When interstitial Li in Bi3SbTe6 [R-3m] (an ordered alloy) is calculated with DD-RSH-CAM + a hydrogenic model with r2SCAN's band mass (remark: a lower state may be missing; spin-orbit coupling matters here, and is left out; this method missed its lab check), the ε(0/+) − E_v is 0.56 eV and the donor ionization energy (0/+) is 0.00 eV.